Fe6PtNi (space group P4/mmm), +1% biaxial strain in the (001) plane | PET-OMat-S (machine-learned potential) (remark: doubtful: it relaxed to a cell whose proportions differ from the given one's by over 8%) | volume 12 A^3/atom